- Ti$_{8}$C$_{3}$N$_{4}$ (#12): r2SCAN meta-GGA elastic constant (C46) 0.9 GPa
- low-temperature La$_{2}$WO$_{6}$: r2SCAN meta-GGA elastic constant (C44) 39.2 GPa, elastic constant (C55) 51.7 GPa, elastic constant (C66) 43.7 GPa
- Ba$_{2}$TiSe$_{4}$ (#139): r2SCAN+rVV10 elastic constant (C11) 99.6 GPa, elastic constant (C12) 35.1 GPa, elastic constant (C13) 30.4 GPa, elastic constant (C33) 100 GPa, elastic constant (C44) 19.7 GPa, elastic constant (C66) 28.2 GPa
- orthorhombic silicon disulfide: r2SCAN+rVV10 elastic constant (C11) 14.6 GPa, elastic constant (C12) 11.5 GPa, elastic constant (C13) -1.3 GPa, elastic constant (C22) 14.3 GPa, elastic constant (C23) 5.1 GPa, elastic constant (C33) 139 GPa